Computed values

## ordered SnS0.5Se0.5 (Amm2, #38), at 1 GPa
PBE0@PBE results
calculated E_g^dir: 1.287 eV

## Cu5NiSn2 (Pmm2, #25), -1.2% uniaxial strain along [001]
r2SCAN meta-GGA results
remark: doubtful
total energy per atom referenced to zero strain: 0.763 meV atom⁻¹

## KAl2Ga (F-43m, #216)
rVV10 results
formation energy from the elements: 0.23 eV/atom

## Ta3W2C5 (Immm, #71), +1% biaxial strain in the (001) plane
r2SCAN meta-GGA results
mean density of states in a window of roughly ±0.2 eV centred on E_F: 0.397 states/eV per atom

## ordered In0.5Al0.5Sb (P3m1, #156), -0.75% uniaxial strain along [11-20]
DFT (PBEsol) results
remark: without LO-TO splitting
highest optical phonon frequency at Γ: 306 cm⁻¹

## TiRuIrAl (P4mm), +2% uniaxial strain along [110], other dimensions held
DFT (PBE) results
total energy per atom referenced to zero strain: 6.228 meV atom⁻¹
uniaxial stress σ (positive in tension): 6.972 GPa

## cobalt (Co) (Fm-3m, #225)
DFT (PBEsol) results
net spin moment: 1.58 μ_B/atom
expt.: saturation moment per atom = 1.7 μB (close-packed cubic)

## Pb2HfSnO6 (P4/mmm, #123), at 5 GPa
r2SCAN meta-GGA results
cell volume per atom: 13.3 Å^3/atom

## ordered PbS0.25Se0.25Te0.5 (Pmm2, #25)
PET-OMAD-S (machine-learned potential) results
minimum optical phonon frequency ω_min at the Γ point (imaginary modes negative): -64.26 cm⁻¹

## FePtNi2 (Pmma, #51), +1.2% uniaxial strain along [100]
DFT (PBEsol) results
lattice parameter a: 5.298 Å
unit-cell parameter b: 3.519 Å
unit-cell edge length c: 5.157 Å
crystallographic density D_x: 12.72 g/cm^3
average nearest-neighbour interatomic distance: 2.463 Å
minimum first-shell distance around Fe: 2.388 Å

## Li8HfO6 (R-3, #148), +2.4% biaxial strain in the (0001) plane
r2SCAN meta-GGA results
conduction-band effective mass: 1.54 m_0

## Hf3NbN4 (C2/c, #15)
DFT (PBE) results
crystallographic density D_x: 12.39 g/cm^3
average nearest-neighbour interatomic distance: 2.227 Å
lattice parameter a: 11.03 Å
unit-cell parameter b: 6.417 Å
unit-cell edge length c: 5.506 Å
β (conventional cell): 109.6 degrees